Simulation summary

θ-alumina (No. 12), Ga(Al)–Mg(Al) center, charge +1, spin 1, on the Al site with 4 O at a mean 1.77 Å and the Al site with 6 O at a mean 1.93 Å, about C1 symmetry, nucleus: Mg with 6 O at 1.94 to 2.12 Å, part of the defect, 2.12 Å from the atom with the most spin by DFT-HSE06 (remark: the isotropic part lacks core polarization) → ²⁵Mg Fermi contact term a_iso 1.90 MHz, anisotropic ²⁵Mg hyperfine coupling constant b (A∥ = a + 2b) 0.13 MHz
MgO (Fm-3m), Li on Mg's site next to N on O's site, charge +3, spin 1/2, about Cs symmetry, nucleus: Mg with 6 O at 2.03 to 2.42 Å, 3.23 Å from the atom with the most spin, mean of 2 alike by DD-PBE0 on HSE06 geometries (remark: the isotropic part lacks core polarization) → ²⁵Mg Fermi contact term a_iso -0.25 MHz, anisotropic ²⁵Mg hyperfine coupling constant b (A∥ = a + 2b) -0.16 MHz
4H-silicon carbide, Mg(Si)–O(C) center, 4H polytype, charge -1, spin 1/2, on the hexagonal site of C and the quasi-cubic site of Si, about Cs symmetry, nucleus: Mg with 1 O at 2.05 Å and 3 C at 2.07 to 2.10 Å, part of the defect, 3.42 Å from the atom with the most spin by DFT-HSE06 (remark: the isotropic part lacks core polarization) → ²⁵Mg Fermi contact term a_iso -0.80 MHz, anisotropic ²⁵Mg hyperfine coupling constant b (A∥ = a + 2b) -0.09 MHz